Computed values

NbMn$_{2}$Al (#225)
functional: r2SCAN
magnetic moment: 1.0 μB per atom

LiSr2CoN2 (P42/mnm), spins alternating (001) planes
functional: LDA
largest spin moment on one atom: 1.381 μB

SrCaTiSnO6 (I-4)
functional: PBEsol
remark: doubtful: it includes the strain energy of another functional's geometry
formation energy: -2.7 eV per atom

CaGaSiH (#156)
functional: PBE+D3
lowest optical phonon at the zone centre (negative if imaginary): 153.7 cm⁻¹